DFT results

At the optB86b-vdW level, Ni5SiAs (space group P4/mmm) (on the lattice of Ni5GaAs) shows a near-Fermi-level density of states (DOS, window half-width ≈ 0.2 eV) of 0.614 states/eV per atom.